First-principles data

PBEsol + dilute-defect thermodynamics predicts that Al vacancy in Al3Hf in I4/mmm (site of multiplicity 4 and symmetry -4m2, D022 structure) (remark: the same calculation in r2SCAN missed its lab check on diffusion in compounds) has an Arrhenius formation energy at 300 °C at exact stoichiometry of 2.65 eV, an effective formation energy at 300 °C with 0.2 at.% excess Al of 3.13 eV and an effective formation energy at 300 °C with 0.2 at.% excess Hf of 2.38 eV.

r²SCAN predicts that Ni substituting for Al at the metastable form of the coincidence interface of NiAl(110) with N-terminated wurtzite AlN(000-1) (substituting on the most compressed Al site, one antisite atom per 0.93 nm², matched at 8:11 surface cells, rotated by 12.4°, AlN strained by 3.7% and -2.7%) (remark: not checked against measurements; an idealized interface, with no sites tried inside the AlN; the clean interface may be only metastable) has a segregation energy relative to a substitutional site in bulk NiAl (negative = favorable segregation) of -0.09 eV.

RPBE on rescaled rev-vdW-DF2 geometries predicts that Br in place of one Si atom 0.5 Å below the Si-terminated tetragonal WSi2(112) surface (Br relaxes off the site) (remark: the same calculation in rev-vdW-DF2 missed its lab check on pure metals) has a substitution energy ΔE_sub (Br source: HBr gas minus 0.5 H2, Si sink: solid Si) of -0.09 eV and a solute segregation energy (zero at the corresponding site 4.4 Å deep, negative where this site is more stable) of -4.78 eV.

GGA-PBEsol gives nitrogen diffusion along the Σ5 (210)[001] symmetric tilt grain boundary in fcc rhodium (remark: the same calculation in r2SCAN missed its lab check) a ΔE_sub of N relative to the most stable N state there of 0.61 eV and a relative energy of interstitial N, referenced to the most stable N state there of 0.00 eV.

r²SCAN predicts that antipolar orthorhombic (Pbca) ZrO2 with Ge on 6.25% of the cation sites (clamped to the polar phase's (111) plane at -1% biaxial strain, in its own lowest orientation, one quasi-random Zr30Ge2O64 cell) (remark: not checked against measurements) has a shortest axis of the pseudocubic unit cell of 5.028 Å, an intermediate pseudocubic lattice parameter of 5.067 Å and a max(a_pc, b_pc, c_pc) of 5.252 Å.

HSE06 ΔSCF on r2SCAN+rVV10 geometries gives a C atom (bonded to 3 H and Al; one of 2 alike) of intact adsorbed AlMe2(OiPr) on OH/H-terminated Si(100)-(2×1) (one of each per dimer, all OH on the same side of the dimer row) (coverage 0.85 per nm²) (remark: its lab check passed, but had no case like this) an E_B(C 1s) (adsorbate-free surface E_vac = 0, calibrated to one experimental line) of 287.19 eV.

B2GP-PLYP-D3(BJ)//ωB97X-D3(BJ) predicts that gaseous SiH(NEt2)2 (name: bis(diethylamido)hydridosilicon) (remark: not checked against measurements) has an IE_v of 6.41 eV, an adiabatic ionization energy of 5.10 eV, an EA_v of 0.17 eV, an EA (adiabatic) of 0.98 eV and a vertical photodetachment energy of the anion of 1.81 eV.

r²SCAN gives the polar Pca2₁ phase of ZrO2 with 18.8 cat.% Dy and compensating vacancies on 4.69% of O sites (stress-free, one quasi-random Zr26Dy6O61 cell) (remark: not checked against measurements; the polar phase is strongly distorted; a more distorted form of the stress-free polar phase is lower) a Hill-averaged bulk modulus of 190 GPa and a VRH shear modulus of 79 GPa.